Simulation summary

Formula; Space group; Case; Functional; Remark; Computed smallest direct gap [eV]
C10H18; P2_1/c; at 1.5 GPa; DFT (LDA); -; 5.997
C26H17F2NO4; P-1; at 2 GPa; HSE06+D3(BJ); doubtful: the cell isn't fully relaxed; 3.772
Mg3Y2O6; R3m; -; optPBE-vdW; -; 2.495
BaHfV2O8; P-3m1; -; SCAN; -; 3.496
CaB2O3F2; P31m; -; DD-RSH-CAM; -; 11.35
calcium ferrite-type CaAl2O4; -; +3% biaxial strain in the (001) plane; hybrid DFT (HSE06); -; 6.963
MgNbRuAl; F-43m; -; N12; -; 1.048
C18H12Br4; P-1; -; r²SCAN+D3(BJ); -; 1.445